Simulation summary

PbV4O12 (space group Pbcn, no. 60) / r²SCAN / volume per atom: 15.9 Å^3/atom
ScHfC2 (space group R-3m, no. 166) / r2SCAN, from the Fermi surface / average Drude plasma frequency: 6.24 eV
NbTcSi (space group P-62m) / PBEsol with the coupling to phonons / Sommerfeld coefficient: 13.06 mJ/(mol K²)
LiMg5Sn5VN12 (space group Pc) / r²SCAN / calculated density: 4.84 g/cm^3 / formation energy ΔEcp relative to the most competing phases: 17 meV per atom / cohesive energy Ec: 4.25 eV/atom
Ag2AsS3 (space group Cm) / HISS / computed HISS band gap: 2.27 eV / computed Eg^dir − Eg (HISS): 0.08 eV
Ni2Sc8N8H (space group C2/m, no. 12) / r²SCAN / formation energy from the elements: -1.79 eV/atom
Sc2WB6 (space group R-3m, no. 166), temperature: 600, bands: hse06, doping: 20 / Boltzmann transport in two models of scattering (r2SCAN's bands fitted to HSE06's, with spin-orbit coupling) / two-signed thermopower at 600 K: -30 uV/K
Sr4Ni3O9 (space group P321, no. 150) / harmonic phonons (r2SCAN+U, with PBEsol+U's Born charges) / lowest optical phonon frequency at Γ from r2SCAN+U (negative if imaginary): 33 1/cm / r2SCAN+U wavenumber of the highest optical mode at Γ excluding the non-analytical term: 674 1/cm / lowest phonon frequency at cell-doubling wave vectors (r2SCAN+U, negative if imaginary): -34 1/cm / frequency of the most unstable phonon mode from r²SCAN+U (negative, or 0 if all modes are stable): -34 1/cm / upper limit of the r²SCAN+U phonon spectrum: 680 1/cm
ZnPdO3 (space group R-3, no. 148) / r2SCAN+rVV10 / magnetic moment per atom: 0.00 μB per atom
BiCuTe2 (space group P3m1, no. 156), temperature: 300, bands: hse06, carriers: holes, doping: 19 / r2SCAN's bands fitted to HSE06's (with spin-orbit coupling) / band gap used in the calculation (HSE06 with spin-orbit coupling): 0.09 eV
CdTe3 (space group Im-3m) / r²SCAN / volume per atom: 30.2 Å^3/atom
Pt7Se8 (space group P-3m1, no. 164), spin-orbit: if heavy / the Boltzmann equation for a metal (r2SCAN, scaled by Ziman's formula, with PBEsol's spin-orbit correction) / phonon-limited resistivity at 77 K from the Ziman formula (r2SCAN, including any spin-orbit correction): 6.29 micro-ohm cm
K4Pt3S5 (space group P63/mcm) / r²SCAN / volume per atom: 24.9 Å^3/atom
MgCdZn2Si3As6S (space group P1) / r2SCANh / computed bandgap energy: 2.32 eV
Sc2O (space group Pn-3m, no. 224) / r2SCAN+rVV10 / formation energy from the elements: -1.99 eV/atom
Sb5Te4 (space group P-3m1, no. 164) / r²SCAN / spin polarization of the current (negative for minority spin): 0.00 % / minimum plasma energy ħω_p over all directions: 3.66 eV / ħω_p (largest principal component): 5.21 eV / ρ × λ: 18.6 10⁻¹⁶ Ω m² / (ρλ)_min (best transport axis): 15.8 10⁻¹⁶ Ω m² / resistivity times electron mean free path along the axis where the product is largest: 28.7 10⁻¹⁶ Ω m²
BaLaN4 (space group C2, no. 5) / anisotropic Eliashberg theory in r2SCAN / anisotropic Eliashberg Tc with the r2SCAN functional (incl. SOC correction, if any): 1.5 K
MoF3 (space group Pm-3m, no. 221) / HSE06 with independent particles, at long wavelengths / long-wavelength birefringence in the independent-particle approximation with HSE06 bands: 0.000 / long-wavelength refractive index (HSE06-IPA): 1.53
RhSbO4 (space group I41md, no. 109) / r²SCAN / magnetic moment per atom: 0.00 μB per atom
NbON (space group Pca21) / r2SCAN+rVV10 / modulus of rigidity (G): 115 GPa / tensile modulus: 297 GPa
Cr4AlSiB4 (space group P2/m, no. 10) / r²SCAN / magnetic moment per atom: 0.01 μB per atom
BeSiB2N4 (space group I-42m) / r²SCAN / formation energy from the elements: -1.21 eV/atom
B2AsP (space group Pna21, no. 33) / HSE06 / computed bandgap energy: 1.81 eV
Al2V4O13 (space group C2/m, no. 12) / r2SCAN+U, of the electrons alone, at long wavelengths / Δn: 0.255 / n: 2.332
NaAgIn2Se4 (space group P2/c, no. 13) / r2SCAN+rVV10 / modulus of rigidity (G): 28 GPa / tensile modulus: 72 GPa
SrLa2O4 (space group I-42d), (110) surface / r²SCAN / surface energy σ: 1.10 J/m²
FeSn2 (space group I4/mcm, no. 140), double counting: fixed, bands: r2scan, kelvin: 600 / r2SCAN+DMFT at 600 K with a fixed double counting, paramagnetic, with an assumed rate for phonons / ρ(T = 600 K) calculated within DMFT: 136 micro-ohm cm
V6IrSi (space group F4132), (110) surface / r²SCAN / surface energy σ: 3.20 J/m²
Pd3S (space group Cmcm, no. 63) / PBEsol / magnetic moment per atom: 0.00 μB per atom
InGaAl2Sb4 (space group P-42m) / r2SCAN+rVV10 / volume per atom: 30.3 Å^3/atom
Fr4SeCl2 (space group Cmmm, no. 65) / DD-r2SCANH with spin-orbit coupling / computed bandgap energy: 3.01 eV
CF4 phase II / BSE on r2SCAN / C K-edge XLD: 1.40 Mb / E_CBM − E_peak for the first C K-edge XANES peak (BSE): 6.1 eV